Q: What does r2SCAN+rVV10 give for PrRh₂Zn₉ [I4₁/amd]?
A: The volume is 15 Å3/atom.

Task: estimate the DFT-r2SCAN result for BaCu₉Sn₄ [I4/mcm].
Answer: volume 17 Å3/atom

Q: What does the study of doping limits (r2SCAN, against HSE06's band edges) give for kesterite-type Cu₂ZnSiTe₄?
A: The p-type Fermi level limit above E_v is -0.07 eV, the n-type dopability limit below the conduction-band minimum (CBM) is 0.82 eV and the higher of the two doping limits, each measured into the gap from its band edge is 0.82 eV.

Q: What does r2SCAN+rVV10 give for CaPdF₄ [I4/mcm]?
A: The volume is 13 Å3/atom.

Q: What does DFT-r2SCAN give for the (122) surface of Pd4Cu5Si [P-1]?
A: The workfunction is 4.9 eV.

Task: estimate the DFT-HSE06 result for ZnInAsTe [R3m].
Answer: computed E_g 1.0 eV

Q: What does r2SCAN+rVV10 give for Sc5SiTe4 [R-3m]?
A: The shear modulus G is 43 GPa and the E-modulus is 108 GPa.

Task: estimate the G₀W₀@r2SCAN result for Sc₂OSe₂ [C2/m].
Answer: computed fundamental band gap from G₀W₀ 2.54 eV

Q: What does r2SCAN+rVV10 give for Zr₂Cu₂Ga₃ [Cmcm]?
A: The B_0 is 134 GPa.

Task: estimate the DFT-r2SCAN result for a Th3P4-type Nd₃Se₄(2 1 1) slab (remark: on the first side of (211), next to Nd).
Answer: dissociation barrier of adsorbed H₂ (r2SCAN) 0.14 eV, r2SCAN dissociative adsorption energy of H₂ (adjacent fragments) -1.32 eV and transition-state energy E_TS for dissociative adsorption of H₂ (r²SCAN) -0.02 eV

Q: What does r2SCAN+rVV10 give for BiSb₂Te₃ [P-3m1]?
A: The crystal density is 6.92 g/cc, the decomposition energy (negative if stable) is 8 meV atom⁻¹, the E_coh is 2.74 eV per atom and the electronic DOS g(E_F) is 0.01 per eV per atom.

Q: What does DFT-r2SCAN give for La3HfBi5 [P63/mcm]?
A: The computed E_g is 0.0 eV.

Q: What does DFT-r2SCAN give for ZnAlAsS [Pca21]?
A: The clamped-ion permittivity ε_∞ computed with the r2SCAN functional is 6.79.

Q: What does DFT-r2SCAN give for a Hf₃Fe₂Si₃(0 1 0) slab [Cmcm]?
A: The surface energy γ is 1.9 J/m^2.

Task: estimate the DFT-r2SCAN result for Pb₁₆CuZr₁₂Ti₃O₄₈ [P1].
Answer: formation enthalpy -2.5 eV per atom

Task: estimate the r2SCAN+rVV10 result for a (1 0 0)-oriented surface of CsSCN (cesium thiocyanate) [Pnma].
Answer: surface energy γ 0.2 J/m^2

Q: What does r2SCAN+rVV10 give for ZrP₂Se₆ [R3]?
A: The volume is 27 Å3/atom.

Task: estimate the DFT-r2SCAN result for a neutral vacant S site (VS) in tetragonal AIS (S-rich).
Answer: defect formation enthalpy ΔH_f 2.1 eV

Q: What does DFT-r2SCAN give for a CoOs₂B₂(1 1 1) slab [P4/mbm]?
A: The surface energy γ is 2.5 J/m^2.

Task: estimate the r2SCAN, averaged at 300 K, over all directions result for ordered Mg₀.₅Zn₀.₅S [Pna2₁].
Answer: ⟨m_h*⟩ 1.62 m0

Task: estimate the DFT-r2SCAN result for a LaRu₄B₄(1 3 0) slab [P4₂/n].
Answer: surface energy γ 2.2 J/m^2

Q: What does an optimally tuned hybrid with spin-orbit coupling give for ThTa₂O₇ [C2/m]?
A: The computed E_g is 4.8 eV.

Task: estimate the DFT-r2SCAN result for Pr₂NiIr₃ [R-3m].
Answer: crystal density 13.96 g/cc, decomposition energy (negative if stable) -7 meV atom⁻¹ and electronic DOS g(E_F) 0.64 per eV per atom

Task: estimate the the study of a defect (r2SCAN, against HSE06's band edges, with one trapped carrier's self-interaction removed) result for Mg replacing Sc (MgSc) in monoclinic wolframite scandium niobate.
Answer: dopant formation energy at mid-gap 0.08 eV

Task: estimate the DFT-HSE06 result for chalcopyrite copper gallium selenide.
Answer: computed smallest valence-to-conduction band separation at the same k-point 1.35 eV and computed band gap with SOC 1.29 eV
In the lab, it shows a band gap of 1.67 eV (chalcopyrite) and a band gap of 1.68 eV (chalcopyrite, 300 K).

Q: What does DFT-r2SCAN give for interstitial He in Zr3O [R-3c]?
A: The binding energy of an extra helium atom to the host lattice is -2.46 eV, the lattice volume expansion due to a single helium interstitial is 5.6 Å³ and the He-induced change in net cell magnetic moment (one atom added) is 0.00 Bohr magnetons.

Task: estimate the DFT-r2SCAN result for a Fe₃Al₂Si₃(0 1 1) slab [P-1] (no spin).
Answer: surface energy γ 2.1 J/m^2

Task: estimate the r2SCAN+rVV10 result for an ordered Hg₀.₂₅Zn₀.₇₅Te(1 1 0) slab [Pmn2₁].
Answer: surface energy γ 0.3 J/m^2

Q: What does DFT-r2SCAN give for a (1 1 1)-oriented surface of Mg₃Bi₂ (magnesium bismuthide) [Ia-3]?
A: The ionization potential is 4.5 eV.

Q: What does the study of a defect (r2SCAN+rVV10, along one configuration coordinate) give for Tl on Cd's site in Mg2Cd2TeSe3 [C2]?
A: The full width at half maximum of the defect emission at 300 K is 0.40 eV and the Huang-Rhys factor of the defect is 29.6.

Q: What does r2SCAN+rVV10 give for an α-gallium(1 1 0) slab?
A: The surface energy γ is 0.9 J/m^2.
When Ga (Cmce) is measured, the mean surface energy is 0.77 J/m² (293 K).

Task: estimate the RPBE result for a ZrTaN(0 0 1) slab [P4/nmm].
Answer: adsorption energy of atomic oxygen at the GGA-RPBE level -0.01 eV